Computed values

triclinic C$_{15}$H$_{10}$O$_2$ (P-1), under an applied pressure of 1 GPa by evGW0@r²SCAN -> computed band gap 3.57 eV
monoclinic In$_2$Ag$_8$Sb (C2/m) by r²SCAN -> computed band gap 0.00 eV
triclinic C$_{16}$H$_{15}$ (P-1) by rMGGAC -> computed band gap 1.15 eV
trigonal Bi$_4$Ag$_2$Mg$_2$Sr$_3$ (P-3m1), under biaxial strain of +2.4% in the (0001) plane, other dimensions fixed by HSE06 -> computed band gap 0.00 eV
Lu2TeS (R-3m) by HSE06 -> computed band gap 0.00 eV
monoclinic TiW$_2$S$_5$Te (Cm), -1% (001) biaxial strain by GFN1-xTB (tight binding) (remark: doubtful: it relaxed to a cell whose proportions differ from the given one's by over 8%) -> computed band gap 0.05 eV
rhombohedral LaYSbBi (R3m), +2% uniaxial deformation along [11-20], cell otherwise fixed by HISS+SOC -> computed band gap 0.00 eV
SnHgZn2S4 (I-42m) by TASK -> computed band gap 1.88 eV